Simulation summary

formula, system, method, remark, energy of the initial state relative to the neutral passivated site alone and an electron at the conduction edge of In0.5Ga0.5As [eV], energy of the transition state relative to the neutral passivated site alone and an electron at the conduction edge of In0.5Ga0.5As [eV], energy of the final state relative to the neutral passivated site alone and an electron at the conduction edge of In0.5Ga0.5As [eV]
"near-interface As dangling-bond trap with Al, Ga and In back bonds (one of each) for Al2O3 on As-terminated In0.5Ga0.5As(001)", "1.0 Å into the In0.5Ga0.5As from interface 2, the lower As-terminated (001) face of In0.5Ga0.5As against Al2O3, total charge -1, reaction: As-H → bare As + H in a nearby bond", r²SCAN, one path at one site in one model; the bonds that change differ from those named; not checked against measurements, 0.60, 1.49, 0.66